compound	symmetry	functional	result
potassium iron iridium oxide (K$_2$FeIrO$_6$)	Fm$\bar{3}$m	r²SCAN+U	mean Bader charge (K) 0.85 e; mean Bader charge (Fe) 1.95 e; mean Bader charge (Ir) 2.43 e; mean Bader charge (O) -1.01 e
Ca$_3$Zn$_3$Ga$_8$ intermetallic	Immm	r2SCAN meta-GGA	states at the Fermi level per eV per atom of its element (Ca 3d) 0.28; states at the Fermi level per eV per atom of its element (Zn 3d) 0.011; states at the Fermi level per eV per atom of its element (Ga 4s) 0.060; states at the Fermi level per eV per atom of its element (Ga 4p) 0.22